rev-vdW-DF2 run on HCOOH* → CHOH* + O*, Ru(101̄5), 1.2 chd nm⁻² precoverage, 1.69 nm² cell, chd: 1,3-cyclohexadiene (remark: this method missed its lab check on clean surfaces' barriers; any barrier to entering the layer is left out) finished: TS energy vs. gas-phase reactant = -0.47 eV
r2SCAN+rVV10 run on monoclinic (P21/c) ZrO2 with Se on 3.12% of the anion sites, stress-free, Zr32O62Se2 cell (remark: not checked against measurements) finished: ΔE relative to the polar Pca2_1 phase = -46.7 meV per formula unit
DFT (PBEsol) run on tetragonal rutile SnO₂, gallium incorporated on the tin sublattice, charge +1 finished: Ga self-force constant along the softest principal axis = 9.6 eV/Å², on-site force constant of Ga along the intermediate principal axis = 19.7 eV/Å², Ga self-force constant along the stiffest principal axis = 21.2 eV/Å²
PBE0-D3(BJ)/SMD//B3LYP-D4 with no outer waters run on aqueous conversion of [Cu(C5H8NO2)(H2O)4]⁺ (octahedral, doublet, ligand bound by 1 amine N and 1 carboxyl O) to [Cu(C5H8NO2)(H2O)2]⁺ (square planar, doublet, ligand bound by 1 amine N and 1 carboxyl O), balanced by liquid water; ligand, in any protonation state: L-prolinate (remark: not checked against measurements) finished: Gibbs energy change under standard-state conditions at 25 °C = 0.1 kJ/mol